Simulation summary

Task: estimate the rev-vdW-DF2 result for a free-standing 2D crystal of HfTaSSe<sub>3</sub> [Pm] (2 layers).
Answer: density of states within about 0.2 eV of the Fermi level 0.361 states/eV per atom